First-principles data

GaO (space group Immm) (at 4 GPa) was studied in r2SCAN, where its lowest zone-centre optic mode frequency (negative when imaginary) equals 172.6 cm^-1, its mean κ_lat (T = 300 K) equals 20.54 W m-1 K-1 and its average κ_L at 300 K (isotopically pure) equals 20.72 W m-1 K-1.
HfSn3Zr4P2 (space group Fmmm) was studied in MACE-MPA-0 (machine-learned potential), where its lowest zone-centre optic mode frequency (negative when imaginary) equals -148.2 cm^-1.
MgZn3Ge4As8 (space group P1) was studied in PBEsol, where its lowest zone-centre optic mode frequency (negative when imaginary) equals 49.20 cm^-1.
SrCdAsI (space group R3̄m) (lattice fixed to that of SrZnAsI) was studied in r2SCAN+D3(BJ), where its lowest zone-centre optic mode frequency (negative when imaginary) equals 32.90 cm^-1.
Within PBEsol, In₂GaAsSb₂ (space group P3m1) (-1.5% equibiaxial strain in (0001)) is found to have a lowest zone-centre optic mode frequency (negative when imaginary) of 23.48 cm^-1.
Cu2Sb-type MnAlGe (space group P4/nmm) (+2% uniaxial strain along [001]) was studied in SevenNet-0 (machine-learned potential), where its lowest zone-centre optic mode frequency (negative when imaginary) equals 88.09 cm^-1.
Within r2SCAN, Al₃B₃As₄Sb₂ (space group P3m1) (-0.75% equibiaxial strain in (0001)) is found to have a lowest zone-centre optic mode frequency (negative when imaginary) of 43.39 cm^-1.
Al2PSb (space group C2/m) (on the lattice of Ga2PSb) was studied in HSE06, where its lowest zone-centre optic mode frequency (negative when imaginary) equals 85.58 cm^-1.